First-principles data

* TiAgNiGa (F-43m): LDA (VWN) density of states within about 0.2 eV of the Fermi level 0.531 states/eV per atom, mean Fermi velocity 3.321 10⁵ m/s